At the DFT-LDA level, tetragonal MnTa3 [P4/mmm, #123] shows a volume of 15.4 Å³ per atom. At the DFT (PBEsol) level, rhombohedral ZnHg2Mg2Se5 [R3m, #160] (remark: doubtful: the gap is so narrow that the bands may be inverted) shows a hole mass (harmonic mean over directions) of 0.096 m_e. At the DFT (PBEsol) level, FeMnNi [I4mm] (on the lattice of FePdNi) shows a lowest optical phonon at the zone centre (negative if imaginary) of 172.1 cm⁻¹. At the AM05 level, CsRbV2N4 [F-43m] (+2% uniaxial strain along [110]) shows an energy relative to the unstrained cell of 2.432 meV/atom and a uniaxial stress, positive in tension of 2.261 GPa. At the r2SCAN+D3(BJ) level, rhombohedral ZnCd2BeS4 [R3m, #160] (remark: doubtful: it includes the strain energy of another functional's geometry) shows an energy of formation of -0.90 eV per atom. At the r2SCAN+D3(BJ)+SOC level, tetragonal Sn2AgMgSr [I-4m2, #119] (+1.5% uniaxial strain along [001]) shows a volume of 26.1 Å³ per atom. At the PET-OMat-S (machine-learned potential) level, tetragonal Mg2SSe [I-42d, #122] shows a mean lattice thermal conductivity at 300 K of 11.26 W/(m K), a lattice thermal conductivity across the c axis at 300 K of 11.37 W/(m K), a lattice thermal conductivity along the c axis at 300 K of 11.04 W/(m K) and a mean lattice thermal conductivity at 300 K with a single isotope of each element of 11.73 W/(m K). At the DFT (PBEsol) level, tetragonal AlW4Ge [I422, #97] (on the lattice of Ta4AlGe) shows a lowest optical phonon at the zone centre (negative if imaginary) of 76.90 cm⁻¹. At the DFT-LDA level, HfSnS2Te2 [P3m1] shows a volume of 24.9 Å³ per atom. According to HISS, triclinic WCrCl4F2 [P-1, #2] has a net moment of 0.25 μB per atom. At the r2SCAN meta-GGA level, In2SiS [R-3m] shows an energy of formation of -0.10 eV per atom. According to DFT (PBEsol), Zn5S2Te3 [Imm2] has an elastic Debye temperature of 260.9 K.